{"formula": "Ge(100)–Ca2In interface", "xc": "r2SCAN with HSE06 band edges", "remark": "this method failed its lab check", "n-type Schottky barrier height [eV]": 0.58, "p-type Schottky barrier height [eV]": 0.08}
{"formula": "film of Fm-3m Rh(111) on Fm-3m ZrO2(111)", "xc": "r2SCAN+rVV10", "d_min (film–substrate) [Å]": 2.09, "interface dipole potential [eV]": 0.23}
{"formula": "P4/mmm TiAl(101) on a Pmn21 Cu2CdGeS4(010) substrate", "xc": "r2SCAN+rVV10 with HSE06 band edges", "remark": "this method failed a lab check: a barrier's change between two metals on one substrate", "n-type Schottky barrier height [eV]": 0.83, "p-type Schottky barrier height [eV]": 0.87}
{"formula": "AgTaxNb1−xO3 (x = 0.25)/KTaxNb1−xO3 (x = 0.5) interface (substrate: KTa0.5Nb0.5O3(001))", "xc": "a dielectric-dependent hybrid with spin–orbit coupling", "remark": "this method failed a lab check: barrier for electrons", "conduction band offset ΔEc (positive if lower in AgTa0.25Nb0.75O3) [eV]": 0.220}